Calculated properties

Q: What does G0W0 from r2SCAN+U give for tetragonal Cr₂CuO₄ [I4₁/amd] (start: r²SCAN+U)?
A: The bandgap from one-shot GW on top of r2SCAN+U is 1.51 eV, the smallest same-spin direct gap from G0W0 on top of r²SCAN+U is 1.57 eV, the energy separation between spin-up and spin-down conduction band minima from single-shot GW on r2SCAN+U is 1.68 eV and the spin splitting ΔE_VBM (G₀W₀/r²SCAN+U) is 1.42 eV.